DFT results

h-ditungsten trinitride, nanosheet, 3-layer stack by optB88-vdW → D(E) averaged from about 0.2 eV below to about 0.2 eV above EF 0.399 states/eV per atom